DFT-r2SCAN predicts that Ag3BiSe4 (I-42m) (+2.4% biaxial strain in the (001) plane, other dimensions held) has an average nearest-neighbor distance of 2.669 Å, a shortest Se–X distance (X in the first shell) of 2.656 Å and a distance from Se to its farthest first-shell neighbor of 2.739 Å.
DFT-HSE06 predicts that TlCu2InCl6 (R-3) (-2.25% uniaxial strain along [11-20], other dimensions held) has an average nearest-neighbor distance of 2.372 Å, a shortest Cl–X distance (X in the first shell) of 2.246 Å and a distance from Cl to its farthest first-shell neighbor of 2.256 Å.
DFT-r2SCAN gives SrPdAgAsSb (P4/nmm) (fixed SrPdCuAsSb cell) an average nearest-neighbor distance of 2.741 Å and an average distance from the Ag site to its 5 nearest neighbors of 2.576 Å.
DFT-r2SCAN gives VW₃ (Immm) ((010) in-plane biaxial strain of -2.4%, no out-of-plane cell relaxation) an average nearest-neighbor distance of 2.631 Å, a shortest V–X distance (X in the first shell) of 2.623 Å and a distance from V to its farthest first-shell neighbor of 2.689 Å.
DFT-HSE06 predicts that La₃AsS₃ (P2₁/m) (+1.6% [001] uniaxial strain, lateral dimensions fixed) has an average nearest-neighbor distance of 2.865 Å, a shortest La–X distance (X in the first shell) of 2.760 Å and a distance from La to its farthest first-shell neighbor of 3.203 Å.
DFT-PBEsol gives Pt₃Co₃Ni₄ (P3m1) (fixed Fe₃Co₃Ni₄ cell) an average nearest-neighbor distance of 2.374 Å and an average distance from the Pt site to its 12 nearest neighbors of 2.552 Å.
DFT-r2SCAN predicts that LaFe₂Zn₂C (P4/mmm) (fixed LaRu₂Zn₂C cell) has an average nearest-neighbor distance of 2.345 Å and an average distance from the Fe site to its 2 nearest neighbors of 2.055 Å.
DFT-HSE06 gives LaAsO₃ (R3m) (fixed LuAsO₃ cell) an average nearest-neighbor distance of 1.830 Å and an average distance from the La site to its 6 nearest neighbors of 2.296 Å.
DFT-r2SCAN gives Al₆N₂P₃As (P3m1) ((0001) in-plane biaxial strain of +2%, no out-of-plane cell relaxation) an average nearest-neighbor distance of 2.156 Å, a shortest Al–X distance (X in the first shell) of 1.884 Å and a distance from Al to its farthest first-shell neighbor of 2.467 Å.
DFT-HSE06 predicts that Au2AlBSe4 (I-4) (on the lattice of Ag2AlBSe4) has an average nearest-neighbor distance of 2.268 Å and an average distance from the Au site to its 4 nearest neighbors of 2.649 Å.
r²SCAN+D3(BJ) gives C₁₆H₄Cl₄N₄ (P1̄) ((010) in-plane biaxial strain of +1%, no out-of-plane cell relaxation) an average nearest-neighbor distance of 1.319 Å, a shortest H–X distance (X in the first shell) of 1.081 Å and a distance from H to its farthest first-shell neighbor of 1.083 Å.
DFT-r2SCAN predicts that Ag₃Cu₅ (P2/m) ((001) in-plane biaxial strain of +3%, no out-of-plane cell relaxation) has an average nearest-neighbor distance of 2.662 Å, a shortest Ag–X distance (X in the first shell) of 2.649 Å and a distance from Ag to its farthest first-shell neighbor of 2.876 Å.